formula & space group & system & method & remark & result & measured \\
\hline
Ca3SeC3 & Cmmm & +1% uniaxial strain along [010] & PBEsol+D4 & - & lowest q = 0 optical phonon frequency ν_opt (minus sign if imaginary) 46.28 cm-1 & - \\
MgHg2S3 & Cmc2_1 & - & DFT (PBEsol) & without LO-TO splitting & maximum zone-center phonon frequency (no LO-TO splitting) 342 cm-1 & - \\
TaNbPt4Al6 & I4/mmm & - & HSE06 hybrid DFT & - & theoretical band-gap energy 0.00 eV & - \\
baddeleyite-type TiO2 & P21/c & +3% biaxial strain in the (001) plane & DFT (PBEsol) & without LO-TO splitting & maximum zone-center phonon frequency (no LO-TO splitting) 738 cm-1 & unstrained TiO2 (rutile, P42/mnm): highest zone-centre phonon = 826 cm⁻¹ (single crystal, B2g mode) \\
In3PAsSb & Cm & - & r2SCAN meta-GGA & - & Voigt–Reuss–Hill shear modulus 28.06 GPa; E_VRH 71.98 GPa; νH 0.283; hardness (Vickers, empirical estimate) 4.236 GPa; longitudinal wave velocity of the polycrystalline aggregate 4.159 km/s; aggregate shear-wave velocity VS 2.289 km/s & - \\
rock salt YN & - & -3% axial strain in the [001] direction & optB88-vdW & - & lowest q = 0 optical phonon frequency ν_opt (minus sign if imaginary) 133.9 cm-1 & - \\
VFe4Pd & F-43m & - & r²SCAN+rVV10 & doubtful & heat of formation -0.04 eV per atom & - \\
VB2 & R-3m & - & HSE06 hybrid DFT & without LO-TO splitting & maximum zone-center phonon frequency (no LO-TO splitting) 1002 cm-1 & - \\